Compound; Symmetry; Case; Method; Remark; CBM effective mass [m0]
trigonal BiBr6CsGe; P312; -; hybrid DFT (HSE06); -; 0.67
monoclinic LaNa2ScTe4; P2/m; -; mBEEF; doubtful; 0.70
monoclinic C14H4S12; P21; -; r2SCAN+D4; doubtful; 3.27
YBO2Se; Cmc21; +1.2% uniaxial strain along [010]; DFT (PBEsol); -; 1.96
triclinic Ag2HgSeSiTe3; P1; -; EV93; -; 0.24
S2Sn; -; atomically thin sheet, in-plane εxx = εyy = -1.2%; DFT (r2SCAN); -; 0.37
monoclinic KNaO4Zn3; Cm; -; DFT (r2SCAN); -; 0.29
NaBa2O6I; Fm-3m; -; DFT (r2SCAN); -; 0.51
rhombohedral Cl6W; R-3; P = 3 GPa; vdW-DF-C09; doubtful; 0.92
orthorhombic BaHf2O6Pb; Pmm2; -; DFT (r2SCAN); -; 0.90
CaAlCl5; C2/c; on the lattice of CaTiCl5; DFT (r2SCAN); -; 0.56
cubic Cs2F6LiN; Fm-3m; P = 6 GPa; EV93; -; 1.94
cubic Ba4Ga6O12S; I-43m; in the unit cell of Sr4Ga6O12S; DFT (LDA); -; 0.40
He; Fm-3m; at 4 GPa; DFT (LDA); -; 0.75
tetragonal CO2; P42/mnm; -; rev-vdW-DF2; -; 0.73
monoclinic Cu2Se3Si; Cc; (010) plane strained biaxially by -2.4%; DFT (PBEsol); -; 0.08